Calculated properties

* non-crystalline Si₅₆H₄₄ (2.072 g/cc): r2SCAN+rVV10 (remark: a learned potential made the glass) elastic modulus 78.214 GPa, average coordination number 4.004, bond length averaged over all bonds 2.316 Å, E_form 0.202 eV atom⁻¹, hydrostatic stress (compression positive) 5.637 GPa